DFT results

rev-vdW-DF2 gives Sc substituting for one Al atom in the outermost atomic layer of Al-terminated Al<sub>3</sub>Ti(110) a height of Sc relative to the top atomic plane of the clean surface of 0.43 Å, a distance of Sc from the ideal lattice position of 0.43 Å, a r(Sc–nearest Al) of 2.82 Å, a r(Sc–nearest Ti) of 3.06 Å, a Bader charge of the scandium atom of 1.08 e and a maximum host-atom displacement of 0.15 Å.